DFT results

compound & system & functional & remark & result \\
\hline
reaction Si3H8* + Cl* → SiH3SiH2SiH2* + HCl* on Ru/Si-terminated CsCl-type RuSi(110) precovered with 7.2 Cl per nm² & surface cell area 0.97 nm² & rev-vdW-DF2 & this method missed its lab check on clean surfaces' barriers; an adsorbed state may be short-lived; the surface itself rearranges; the layer rearranges into a higher form than its reference, and a lower one may exist; the barrier may be too high, as the path starts above the reactants' lowest state; the barrier may be too low, as DFT didn't follow the whole path & ETS − E(separately adsorbed products) 1.54 eV \\
reaction Ru(dmpd)* → Ru* + dmpd* on Ru(10-15) precovered with 13.3 O per nm² & 1.35 nm² cell, dmpd: 2,4-dimethylpentadienyl & RPBE//rev-vdW-DF2 & the layer rearranges into a higher form than its reference, and a lower one may exist; the surface itself rearranges; the search may have missed a lower arrangement of the layer; only an estimate, as no saddle converged & ETS − E(separately adsorbed products) 1.25 eV \\
Si3H8* → SiH3SiH2* + SiH3* on CO-precovered (3.4 nm⁻²) Co/Si-terminated CoSi(100) & surface cell area 1.17 nm² & optB88-vdW//rev-vdW-DF2 & the same calculation in rev-vdW-DF2 missed its lab check on clean surfaces' barriers; the barrier may be too low, as DFT didn't follow the whole path & ETS − E(separately adsorbed products) 1.84 eV; apparent activation energy relative to the gas-phase reactant -1.74 eV; change in apparent activation energy relative to the clean surface, both measured from the gas phase 1.04 eV \\
Si3H8* → SiH3SiH2SiH2* + H* on Si-terminated PtSi(011) (b < a < c) with 6.3 Cl nm⁻² preadsorbed & surface cell area 1.58 nm² & RPBE//rev-vdW-DF2 & the surface itself rearranges & ETS − E(separately adsorbed products) 0.69 eV; apparent activation energy relative to the gas-phase reactant 2.06 eV \\